Computed values

When an H-occupied O vacancy in amorphous In-W oxide with In:W = 5:1 (12 electron-trapping sites sampled, Fermi level at the CBM) is calculated with HSE06 hybrid DFT (remark: a learned potential made the glass; not checked against measurements; single trapped electrons weren't searched, and may be lower in hybrids), the fraction of sites with stable charge state +1 is 100 %.
We ran r2SCAN meta-GGA on an H-occupied O vacancy in amorphous Sn-Zn oxide with Sn:Zn = 1:2 (12 electron-trapping sites sampled, Fermi level at the CBM) (remark: a learned potential made the glass; not checked against measurements) and found that its fraction of sites with stable charge state +1 is 100 %.
We ran r2SCAN meta-GGA on H interstitial in amorphous In-Ti-O (In:Ti = 5:1) (18 electron-trapping sites sampled, Fermi level at the CBM) (remark: a learned potential made the glass; not checked against measurements; single trapped electrons weren't searched, and may be lower in hybrids) and found that its fraction of sites with stable charge state +1 is 100 %.